Computed values

crystal & case & method & d(W–C) at the TS (bond cleaved) [angstrom] & lower bound on the size of the imaginary frequency along the reaction coordinate at the TS [1/cm] \\
\hline
bare Ag(111) facet & reaction W(CO)6 → W(CO)5* + CO* (dissociative adsorption), lateral cell area of 1.15 nm² & r2SCAN+rVV10 & 2.58 & 130 \\